- (010) orthorhombic Cs2LiAlAs2 surface [Cmce, no. 64]: r2SCAN+rVV10 surface energy σ 0.16 J/m2
- (110) tetragonal CuHgZnScTe4 surface [I-4, no. 82]: r²SCAN surface energy σ 0.26 J/m2
- B-Nb2O5 [C2/c], (11-1) surface: r2SCAN+rVV10 surface energy σ 1.11 J/m2
- (210) cubic LiRhAl2 surface [Fm-3m, no. 225]: r2SCAN+rVV10 surface energy σ 1.80 J/m2
- Zr4Mn3Fe3Co2 [Amm2], (101) surface: r²SCAN surface energy σ 2.27 J/m2
- Sr24W8PN31 [Cm], (110) surface: r²SCAN (remark: perhaps lowered by a distortion) surface energy σ 1.01 J/m2
- Zn2PdO3 [P42/mmc], (201) surface: r²SCAN (remark: may be polar) surface energy σ 1.36 J/m2
- (110) tetragonal Sr4LaBiTe4 surface [I4/m, no. 87]: r2SCAN+rVV10 surface energy σ 0.57 J/m2
- (10-1) monoclinic ordered In0.2Ga0.8As surface [P2_1, no. 4]: r2SCAN+rVV10 surface energy σ 0.74 J/m2
- (211) cubic ordered Ba0.25Sr0.75TiO3 surface [Im-3m, no. 229]: r2SCAN+rVV10 surface energy σ 1.40 J/m2
- (10-11) hexagonal Hf2SiC surface [P6_3/mmc, no. 194]: r²SCAN surface energy σ 2.09 J/m2
- (11-2) monoclinic Ti2B2O7 surface [C2/c, no. 15]: r²SCAN surface energy σ 0.61 J/m2
- (312) tetragonal AgCu4I5 surface [I-4, no. 82]: r²SCAN surface energy σ 0.12 J/m2
- Sc2Hf2ZrSi3 [Cmcm], (100) surface: r²SCAN surface energy σ 1.94 J/m2
- (017) orthorhombic Ce4Ni3N7 surface [Immm, no. 71], non-spin-polarized: r2SCAN+rVV10 surface energy σ 1.73 J/m2
- (10-10) hexagonal ordered Ta0.5Nb0.5N surface [P-6m2, no. 187]: r²SCAN surface energy σ 2.49 J/m2
- HfO2 [Pbcn], (021) surface: r²SCAN surface energy σ 1.61 J/m2
- (110) CsCl-type CsI surface [Pm-3m, no. 221]: r2SCAN+rVV10 surface energy σ 0.21 J/m2
- (001) tetragonal Ni2Rh2Ga3Sn2 surface [P4/nmm, no. 129], non-spin-polarized: r²SCAN surface energy σ 0.34 J/m2
- (10-1) monoclinic Ba2SiTe4 surface [P2_1/m, no. 11]: r2SCAN+rVV10 surface energy σ 0.30 J/m2
- (211) tetragonal SrAcAlTiO6 surface [P4/nmm, no. 129]: r²SCAN surface energy σ 1.43 J/m2
- (11-20) hexagonal Al2Mo3N6 surface [P6_322, no. 182]: r²SCAN surface energy σ 2.75 J/m2
- LaPt2Al [P63/mmc], (10-12) surface: r²SCAN surface energy σ 1.25 J/m2
- (110) monoclinic ordered MgSn0.5Si0.5N2 surface [Pc, no. 7]: r²SCAN (remark: may be polar) surface energy σ 1.98 J/m2